Computed values

With SevenNet-0 (machine-learned potential), we obtain for Cd₅Zn₂Se₇ (#160) a formation enthalpy of -0.64 eV atom⁻¹.